Ge substituting for Si in ScPdSi in Pnma (1 in 8) was studied in MACE-MPA-0 (machine-learned potential), where its substitutional energy equals 0.16 eV.

Within MACE-MPA-0 (machine-learned potential), MgRuO<sub>4</sub> in P2/c (remark: without LO-TO splitting) is found to have a top zone-centre optical mode of 733 cm^-1.

Rb<sub>3</sub>PtO<sub>4</sub> in I4/mmm was studied in PBEsol, where its electronic density of states near the Fermi level (within about 0.4 eV) equals 0.953 states/eV per atom.

Within LDA, CaNiCN in P4/nmm is found to have a calculated E<sub>gap</sub> of 0.00 eV.

Within BEEF-vdW, a neutral In vacancy (site 4 of 4) in In<sub>4</sub>Al<sub>4</sub>PAs<sub>7</sub> in R3m (48-atom cell, from the pure elements) (remark: doubtful: it includes the strain energy of another functional's geometry) is found to have a defect formation enthalpy ΔH<sub>f</sub> of 2.16 eV.

Within HSEsol, Ba<sub>3</sub>CuIn(010) in C2/m (8.6 Å film) is found to have an electronic density of states near the Fermi level (within about 0.2 eV) of 0.853 states/eV per atom.

Within SevenNet-0 (machine-learned potential), Hf<sub>3</sub>VN in Cmcm is found to have a modulus of rigidity (Hill average) of 32.55 GPa, a VRH Young's modulus of 90.57 GPa, a highest Γ-point phonon frequency of the simulation cell of 455.0 cm^-1, an isotropic Poisson ratio (VRH) of 0.391, a speed of sound (longitudinal, polycrystalline) of 3.905 km s⁻¹ and an isotropic aggregate V<sub>S</sub> of 1.649 km s⁻¹.

HfZrSn(10-10) in P-62m (13.3 Å film) was studied in PBEsol, where its workfunction equals 3.93 eV.